Calculated properties

r²SCAN with spin–orbit coupling predicts that Zr<sub>2</sub>Ni<sub>9</sub>Cu in P4/mmm has a magnetic anisotropy constant K of 0.16 MJ/m³ and a magnetocrystalline anisotropy energy of 0.15 meV per magnetic atom.